First-principles data

BaCu2Pt3 (space group P6/mmm) by r2SCAN with the RPA's correction -> RPA-corrected mean E_vac for a set of vacancies 1.62 eV
Bi2(SeO3)2(SeO4) (space group C2/c), Nb on Bi's site by the study of a defect in HSE06 (with r2SCAN's lattice and size correction) -> HSE06 donor charge transition level below the conduction band minimum 3.62 eV, E_A − E_VBM of the defect (HSE06) 2.62 eV, depth of the deepest CTL from the closest band edge (HSE06 hybrid functional) 2.51 eV
La2MgMoO6 (space group P-1) by r²SCAN -> net spin moment 0.0 μB per atom
BaNd2S4 (space group Pnma) by r2SCAN+rVV10 (remark: 4f moments left out) -> net spin moment 0.0 μB per atom
indium(III) molybdate (In2Mo3O12) (space group Pbcn), Ni(i) defect by r²SCAN -> single-atom nickel binding energy in the host -1.56 eV, relaxation volume of one Ni interstitial -29.1 Å³, change in total magnetic moment of the cell on adding one Ni atom 0.00 μ_B
Fe3Ir13 (space group Im-3m), elements: metals by r²SCAN -> lowest antisite pair formation energy -0.18 eV
Pb2SSe (space group R-3m), (11-26) surface by r2SCAN+rVV10 -> surface energy γ 0.5 J m⁻²
Ag2GaInTe4 (space group I-4) by r2SCAN+rVV10 -> lowest antisite pair formation energy 0.04 eV
alpha-Fe2O3 (space group R-3c) by r2SCAN+rVV10 -> specific surface energy of the easiest face in its most favourable termination 1.48 J m⁻²
Ca7Ni12MnO32 (space group Cm) by HSE06 -> formation energy from the elements -1.5 eV per atom
Li5S4Y (space group P2/m) by r²SCAN -> mean atomic volume 17 A^3/atom
Nb2OsTc (space group Fm-3m) by r²SCAN -> mean atomic volume 16 A^3/atom